ordered In₀.₅Ga₀.₅S (P-6m2) by PBE+D3(BJ) -> volume 23.9 Å³ per atom
sodium indate (NaInO₂) (R-3m) by GW (G₀W₀@PBE) -> computed smallest direct gap 3.334 eV; vs observed: band gap = 3.9 eV (powder)
Si2CO6 (C2), at 6 GPa by SevenNet-l3i5 (machine-learned potential) -> volume 10.0 Å³ per atom
GaInO₃ (Cm), ε_biax = -1.5% in the (100) plane by DFT-PBE (remark: doubtful) -> hole mass (harmonic mean over directions) 3.040 m_e